Simulation summary

Crystal	Space group	Case	Method	Calculated E_gap [eV]
Cs2K2HgSb2	R-3m	(11-20)-oriented surface, thickness t = 12.2 Å	HSE06 hybrid DFT	1.10
tetragonal cesium strontium chloride	-	-	HSE12s	6.59
Ti5Pt4Pd	P4/mmm	(110)-oriented surface, thickness t = 3.9 Å	r2SCAN meta-GGA	0.00
LaLiIn5	P4/mmm	-	HSE12s	0.00
Zn3SiGe2P6	C2	-	MN12-SX	0.84
InAl2P3	C2/m	-	HSE06 hybrid DFT	1.20
Ce4Pd8CuPtGa6	I-42m	-	GGA-PBEsol	0.00
La4GeSb	P21/m	-	MS-B86bl	0.00